DFT results

| Formula | Symmetry | Case | Method | Result |
|---|---|---|---|---|
| Sc3RuPt2Sn3 (11-21) | P-62m | - | RPBE | adsorption energy of C by RPBE 2.50 eV |
| LaMgSi | Pnma | (100) surface | r²SCAN | surface energy 1.13 J/m² |